Calculated properties

Crystal & Case & Functional & Remark & NQCC C_Q for Ga-71 [MHz] & Quadrupole asymmetry parameter η \\
\hline
amorphous InGaZnO4 (cooled at 3 K/ps) & Ga atom (bonded to 4 O; 2.47 Å from the defect) at an O vacancy holding one H (charge -1; as H on metal; the missing O was bonded to 3 In; nearest metals In at 1.9 Å, In at 1.9 Å, In at 2.0 Å, Zn at 2.9 Å and Ga at 3.5 Å) & r2SCAN & such values missed their lab check; a learned potential made the glass; metals trap two of the electrons, and in HSE06 such forms are almost never as stable as charge +1; includes a lasting rearrangement of the glass & 27.0 & 0.32 \\